When Fr2AsOClF4 (I4mm) is calculated with HSE06+BSE, the ground-state direct-exciton binding energy is 2.770 eV.
When RbK2LaCl6 (R3) (+1.5% uniaxial strain along [0001]) is calculated with HSE06+BSE (remark: doubtful), the ground-state direct-exciton binding energy is 2.368 eV, the EX (lowest bright state) is 5.080 eV and the index of refraction n at a wavelength of 589 nm accounting for electron-hole attraction is 1.689.
We ran HSE06+BSE on BaCN2 (#12) and found that its ground-state direct-exciton binding energy is 0.877 eV and its index of refraction n at a wavelength of 589 nm accounting for electron-hole attraction is 1.915.
We ran HSE06+BSE on CsSiS3 (#2) (uniaxial strain ∥ [100]: +1.5%) and found that its ground-state direct-exciton binding energy is 0.859 eV and its index of refraction n at a wavelength of 589 nm accounting for electron-hole attraction is 2.345.
When KSeO2F (#11) (+1.6% uniaxial deformation along [100], cell otherwise fixed) is calculated with G0W0+BSE, the ground-state direct-exciton binding energy is 2.688 eV, the EX (lowest bright state) is 4.517 eV and the index of refraction n at a wavelength of 589 nm accounting for electron-hole attraction is 1.574.
When Au2N2C2SO (#6) ((001) in-plane biaxial strain of +3%) is calculated with HSE06+BSE, the ground-state direct-exciton binding energy is 1.287 eV.
In experiments on unstrained BaTiO3 (P4mm), the refractive index is 2.365 (at 546 nm). We ran HSE06+BSE on rhombohedral BaTiO3 (#160) (+2.4% (0001) biaxial strain, out-of-plane dimension fixed) and found that its ground-state direct-exciton binding energy is 0.811 eV, its EX (lowest bright state) is 3.860 eV and its index of refraction n at a wavelength of 589 nm accounting for electron-hole attraction is 2.329.
We ran HSE06+BSE on CsClF6 (#148) ((0001) in-plane biaxial strain of -0.8%) and found that its ground-state direct-exciton binding energy is 2.907 eV and its EX (lowest bright state) is 2.545 eV.
In experiments on unstrained LaNbO4 (C2/c), the refractive index is 2.105 (at 589 nm, middle principal value). When scheelite LaNbO4 (uniaxial strain ∥ [001]: -1.5%) is calculated with G0W0+BSE (remark: doubtful), the ground-state direct-exciton binding energy is 0.897 eV, the EX (lowest bright state) is 5.731 eV and the index of refraction n at a wavelength of 589 nm accounting for electron-hole attraction is 2.112.
Experiment gives CO2 (solid, Pa-3) a refractive index of 1.41 (at 589 nm). When CO2 (#5) is calculated with HSE06+BSE, the ground-state direct-exciton binding energy is 1.751 eV, the EX (lowest bright state) is 8.277 eV and the index of refraction n at a wavelength of 589 nm accounting for electron-hole attraction is 1.716.
When ScGa2AlN4 (#156) (-4.5% (0001) biaxial strain, out-of-plane dimension fixed) is calculated with HSE06+BSE, the ground-state direct-exciton binding energy is 0.376 eV, the EX (lowest bright state) is 3.885 eV and the index of refraction n at a wavelength of 589 nm accounting for electron-hole attraction is 2.395.
We ran HSE06+BSE on HI (Cmc21) (at 1 GPa) and found that its ground-state direct-exciton binding energy is 1.049 eV, its EX (lowest bright state) is 4.056 eV and its index of refraction n at a wavelength of 589 nm accounting for electron-hole attraction is 2.169.
In experiments on unstrained Li2O (Fm-3m), the refractive index is 1.64 (at 590 nm). We ran HSE06+BSE on Li2O (Fm-3m) (+1% uniaxial strain along [001]) and found that its ground-state direct-exciton binding energy is 0.959 eV, its EX (lowest bright state) is 6.040 eV and its index of refraction n at a wavelength of 589 nm accounting for electron-hole attraction is 1.831.
We ran HSE06+BSE on MgCN2 (#166) and found that its ground-state direct-exciton binding energy is 2.008 eV and its index of refraction n at a wavelength of 589 nm accounting for electron-hole attraction is 1.934.
When Na2MgHgF6 (#146) (uniaxial strain ∥ [1-100]: +0.5%) is calculated with G0W0+BSE, the ground-state direct-exciton binding energy is 1.795 eV, the EX (lowest bright state) is 4.966 eV and the index of refraction n at a wavelength of 589 nm accounting for electron-hole attraction is 1.523.
We ran HSE06+BSE on Zn2MnI6 (#162) and found that its ground-state direct-exciton binding energy is 0.586 eV and its index of refraction n at a wavelength of 589 nm accounting for electron-hole attraction is 2.472.
We ran HSE06+BSE on HfZrO4 (#11) and found that its ground-state direct-exciton binding energy is 0.973 eV, its EX (lowest bright state) is 5.179 eV and its index of refraction n at a wavelength of 589 nm accounting for electron-hole attraction is 1.856.
We ran G0W0+BSE on RbTaF6 (#225) (uniaxial strain ∥ [111]: +3%) and found that its ground-state direct-exciton binding energy is 4.919 eV, its EX (lowest bright state) is 7.184 eV and its index of refraction n at a wavelength of 589 nm accounting for electron-hole attraction is 1.324.
We ran HSE06+BSE on Sr2HgO2Cl2 (C2/m) (+1% biaxial strain in the (001) plane) and found that its ground-state direct-exciton binding energy is 1.387 eV, its EX (lowest bright state) is 4.550 eV and its index of refraction n at a wavelength of 589 nm accounting for electron-hole attraction is 1.970.
We ran HSE06+BSE on AlB7N8 (P3m1) and found that its ground-state direct-exciton binding energy is 0.829 eV, its EX (lowest bright state) is 5.276 eV and its index of refraction n at a wavelength of 589 nm accounting for electron-hole attraction is 2.152.
We ran HSE06+BSE on NaRb2TlF6 (#148) and found that its ground-state direct-exciton binding energy is 2.061 eV, its EX (lowest bright state) is 4.045 eV and its index of refraction n at a wavelength of 589 nm accounting for electron-hole attraction is 1.603.
When Li2TiTeO6 (#146) is calculated with G0W0+BSE, the ground-state direct-exciton binding energy is 0.942 eV, the EX (lowest bright state) is 4.837 eV and the index of refraction n at a wavelength of 589 nm accounting for electron-hole attraction is 2.020.
Experiment gives BN (4-coordinated) a refractive index of 2.117 (at 589 nm). Experiment gives BN (hexagonal, P63/mmc) an exciton binding energy of 150 meV, or 0.15 eV (approximate). When r-BN (R3m) is calculated with HSE06+BSE, the ground-state direct-exciton binding energy is 0.829 eV, the EX (lowest bright state) is 5.199 eV and the index of refraction n at a wavelength of 589 nm accounting for electron-hole attraction is 2.192.
In experiments on unstrained La2O3 (P-3m1), the refractive index is 1.89 (at 2000 nm). When hexagonal La2O3 (P-3m1) (+1.6% biaxial strain in the (10-10) plane) is calculated with HSE06+BSE (remark: doubtful), the ground-state direct-exciton binding energy is 0.503 eV and the index of refraction n at a wavelength of 589 nm accounting for electron-hole attraction is 2.204.